Calculated properties

| Crystal | Method | Specific interface energy γi [J/m2] |
|---|---|---|
| VPt/H-terminated diamond(110) metal-semiconductor junction | r²SCAN | 0.54 |
| ScIr/Ge(110) metal-semiconductor junction | r²SCAN | 0.66 |
| Sc5Si3 on Si(110), with segregated As | r²SCAN | 0.31 |
| Mo3P on Ge(110) | r²SCAN | 1.11 |
| La3Sn7 on InP(001) | r²SCAN | -0.15 |
| ScIn3/AlGaN2(0001) metal-semiconductor junction | r²SCAN | 0.50 |
| WIr on AlGaN2(0001) | r²SCAN | 2.46 |
| Hf2Si/Si(001) metal-semiconductor junction, with Sb segregated at the interface | r²SCAN | 1.18 |
| IrGe/GaSb(001) metal-semiconductor junction | r²SCAN | 0.89 |
| Sb/Ge(001) metal-semiconductor junction | r²SCAN | 0.45 |
| Ni5Ga3/ZnSe(110) metal-semiconductor junction | r²SCAN | 1.28 |
| K/α-Ga2O3(0001) metal-semiconductor junction | r²SCAN | -0.60 |
| Mo3Ge/Ga2AsSb(001) metal-semiconductor junction | r²SCAN | 1.27 |
| HfRh/H-terminated diamond(111) metal-semiconductor junction | r²SCAN | 0.40 |
| MoPt2Si3/CdSe(000-1) metal-semiconductor junction | r²SCAN | 0.81 |
| Ru2B3/3C-SiC(110) metal-semiconductor junction | r²SCAN | 2.48 |
| Pt7Cu/Si(110) metal-semiconductor junction | r²SCAN | -2.96 |
| Zn/CdSe(000-1) metal-semiconductor junction | r²SCAN | 0.09 |
| MoNi3/In2AsP(110) metal-semiconductor junction | r²SCAN | 0.49 |
| NbB2/Ge(111) metal-semiconductor junction | r²SCAN | 1.33 |
| ZrN/β-Ga2O3(100) metal-semiconductor junction | r²SCAN | -0.97 |
| YGe/diamond(110) metal-semiconductor junction | r²SCAN | 3.72 |
| CuGa2/GaP(001) metal-semiconductor junction | r²SCAN | 0.86 |
| Zr3In/AlAs(001) metal-semiconductor junction | r²SCAN | 0.09 |